When the As-for-Si substitution at an undercoordinated Si site (three Si–N back bonds, one dangling bond) near the interface in SiO<sub>2</sub>-capped Si<sub>3</sub>N<sub>4</sub> (d<sub>int</sub> = 6.8 Å (in a-Si<sub>3</sub>N<sub>4</sub>, from interface #1)) is calculated with HISS (remark: one site in one model; the glass itself may hold the carrier; the same calculation in HSE06 missed its lab check), the thermodynamic charge-state transition energy (+2/0) measured from the valence band top of amorphous Si<sub>3</sub>N<sub>4</sub> is 0.97 eV.